orthorhombic Fe2S3Tl in Cmcm, No. 63, neutral vacant S site (4-fold site), simulation box of 24 atoms by GGA-PBEsol (remark: doubtful: the cells may be in different spin or electronic states, so their differences needn't come from the stated change) -> net spin moment of the cell 3.929 μB
hexagonal GeSb4Te7 in P-3m1, Pt substituting for Sb (site 1 of 2), 1 in 16 by rVV10 (remark: doubtful) -> net spin moment of the cell 0.487 μB, largest spin moment on one atom 0.099 μB